Formula & System & Functional & Remark & Result \\
\hline
otherwise clean Si0.75Ge0.25(001)-2×1 & band of the Si-Cl stretch of Cl bonded to Si (one mode per cell) at the reacting site before the step Cl* + H* → HCl(g) (at neighbouring atoms of two dimers in one row (Si-Cl and Si-H)), 2.4 nm² cell & rev-vdW-DF2 & not checked against measurements & infrared intensity per cell for polarization perpendicular to the surface 23 km/mol \\
(101) surface of α-cristobalite SiO2 with 4.9 Q³ silanols/nm² & band of the torsion of OH bonded to Si (mixed with the antisymmetric Si-O stretch of O bonded to two Si; one mode per cell) at the reacting site after the step O-H* + SiMe3(NC4H8) → O-SiMe2(NC4H8)* + CH4, 1.6 nm² cell & r²SCAN+rVV10 & not checked against measurements; the product may have lower forms & infrared intensity per cell for polarization perpendicular to the surface 120 km/mol \\
bare amorphous InGaZnO4 & band of the antisymmetric C-H stretch of CH3 bonded to two Zn (the lower in wavenumber of 2 such; one mode per cell) at the reacting site after the step AlMe2* → AlMe* + Me* (earlier: AlMe3 monomer dissociates at its bond to Me), 1.2 nm² cell & r²SCAN+rVV10 & not checked against measurements; one small patch, and a learned potential made the glass; the product may have lower forms & infrared intensity per cell for polarization perpendicular to the surface 0.0 km/mol \\
β-Si3N4(10-10) with NH2 and NH coverages of 4.5 and 4.5 nm⁻² & band of the Si-N stretch of NH bonded to Hf and Si (mixed with the Si-N stretch of NH2 bonded to Si; one mode per cell) at the reacting site after the step N-H* + HfCl4 → N-HfCl3* + HCl, 1.3 nm² cell & PBEsol & not checked against measurements; the product may have lower forms & infrared intensity per cell for polarization perpendicular to the surface 130 km/mol \\
bare Rh(111) surface & band of the in-plane vibration of H bonded to three Rh (one mode per cell) at the reacting site before the step C5H5* + H* → CpH (earlier: CpH dissociates at a bond to H), 1.0 nm² cell & PBEsol & not checked against measurements & infrared intensity per cell for polarization perpendicular to the surface 0.0 km/mol \\
monoclinic HfO2(001) surface after amination, with 3.8 bridging NH2 per nm² and 3.8 bridging OH per nm² & band of the antisymmetric N-H stretch of NH2 bonded to two Hf (one mode per cell) at the reacting site before the step N-H* + SiMe3(NMe2) → N-SiMe3* + HNMe2, 1.1 nm² cell & PBEsol & not checked against measurements; rough, from few k-points & absolute IR intensity A per cell (E ∥ surface, both directions summed) 3.9 km/mol \\
clean (001) surface of WO3 in the monoclinic phase & band of the W-O stretch of O bonded to Hf and W (one mode per cell) at the reacting site after the step HfCl4 → HfCl3* + Cl*, 1.1 nm² cell & rev-vdW-DF2 & not checked against measurements; the product may have lower forms & infrared intensity per cell for polarization perpendicular to the surface 81 km/mol \\
bare Ru(0001) surface & band of the torsion of CH3 bonded to three Ru (mixed with the rock of CH3 bonded to three Ru; one mode per cell) at the reacting site after the step SiMe3* → SiMe2* + Me* (earlier: SiMe3(NMe2) dissociates at its bond to NMe2), 1.0 nm² cell & r²SCAN+rVV10 & not checked against measurements; the product may have lower forms & infrared intensity per cell for polarization perpendicular to the surface 0.0 km/mol \\
(0001)-oriented α-Al2O3 with a hydroxylated surface (15.3 bridging OH sites/nm²) & band of the bend of OH bonded to two Al and Zn (mixed with the bend of OH bonded to two Al; the highest in wavenumber of 3 such; one mode per cell) at the reacting site after the step O-SiMe3* + ZnEt2 → O-ZnEt* + SiMe3Et (earlier: SiMe3(NMe2) binds at O-H and loses NMe2 as HNMe2), 1.4 nm² cell & rev-vdW-DF2 & not checked against measurements; the product may have lower forms & infrared intensity per cell for polarization perpendicular to the surface 0.4 km/mol \\
adsorbate-free Si(111)-2×2 surface with adatoms & band of the symmetric As-H stretch of AsH2 bonded to Si (one mode per cell) at the reacting site after the step AsH3(g) → AsH2* + H* (at an adatom and the nearest rest atom (bare Si and bare Si)), 1.5 nm² cell & r²SCAN+rVV10 & not checked against measurements; the product may have lower forms & infrared intensity per cell for polarization perpendicular to the surface 2.1 km/mol \\
dimerized Ge(100) slab (2×1 reconstruction, one terminal H per dimer atom) & band of the symmetric N-C stretch of CH3 bonded to N (3 modes per cell) at the reacting site after the step Ge-H* + Hf(NMe2)4 → Ge-Hf(NMe2)3* + HNMe2, 1.3 nm² cell & r²SCAN+rVV10 & not checked against measurements; the product may have lower forms & infrared intensity per cell for polarization perpendicular to the surface 17 km/mol \\
bare Mo(110) & band of the antisymmetric deformation of CH3 bonded to N (the lower in wavenumber of 2 such; 2 modes per cell) at the reacting site before the step NMe2* → MeN=CH2* + H* (earlier: NMe2 is adsorbed alone), 1.1 nm² cell & rev-vdW-DF2 & not checked against measurements & infrared intensity per cell for polarization perpendicular to the surface 0.0 km/mol \\
bare Cu(111) surface & band of the C-O stretch of CO bonded to three Cu (one mode per cell) at the reacting site after the step Mo(CO)6 → Mo(CO)5* + CO*, 0.9 nm² cell & rev-vdW-DF2 & not checked against measurements; the product may have lower forms & infrared intensity per cell for polarization perpendicular to the surface 25 km/mol \\
Ir(111), with a quarter layer of O in fcc hollows (2×2) & band of the wag of CH2 bonded to C and Ir (one mode per cell) at the reacting site after the step Pt(MeCp)Me3 → C9H15Pt* + H* (Pt(MeCp)Me3 dissociates at a C-H bond of the ring's methyl), 1.0 nm² cell & PBEsol & not checked against measurements; the product may have lower forms & infrared intensity per cell for polarization perpendicular to the surface 0.0 km/mol \\
bare Ag(111) surface & band of the rock of CH3 bonded to N (the 2nd highest in wavenumber of 3 such; 2 modes per cell) at the reacting site after the step SiMe3(NMe2) → SiMe3* + NMe2*, 1.2 nm² cell & PBEsol & not checked against measurements; the product may have lower forms & infrared intensity per cell for polarization perpendicular to the surface 0.1 km/mol \\
bare InP(110) & band of the symmetric Si-C stretch of CH3 bonded to Si (one mode per cell) at the reacting site after the step SiMe3(NMe2) → SiMe3* + NMe2*, 1.5 nm² cell & PBEsol & not checked against measurements; the product may have lower forms & infrared intensity per cell for polarization perpendicular to the surface 3.1 km/mol \\
bare W(110) surface & band of the skeletal bend at CH bonded to two C and Ru (the lower in wavenumber of 2 such; 2 modes per cell) at the reacting site after the step RuCp2 → Ru(C5H5)* + C5H5*, 1.1 nm² cell & PBEsol & not checked against measurements; the product may have lower forms & infrared intensity per cell for polarization perpendicular to the surface 0.0 km/mol \\
Si0.5Ge0.5(100) dimer row with OH on Si and H on Ge in every dimer, alternating side to side & band of the bend of GeH bonded to three Si (2 modes per cell) at the reacting site before the step O-H* + MoO2Cl2 → O-MoO2Cl* + HCl, 1.2 nm² cell & PBEsol & not checked against measurements; one random arrangement of the alloy & infrared intensity per cell for polarization perpendicular to the surface 1.0 km/mol \\